Compound, System, Functional, Remark, A_iso(⁶⁹Ga) [MHz], "b(⁶⁹Ga) (axial hf term, A∥ = a + 2b) [MHz]"
gallium nitride, "Li_Ga–Be_i, charge +1, spin 1/2, about Cs symmetry, nucleus: Ga with 4 N at 1.94 to 1.95 Å, 3.49 Å from the atom with the most spin", PBEsol on HSE06 geometries, the isotropic part lacks core polarization, -15.9, 0.68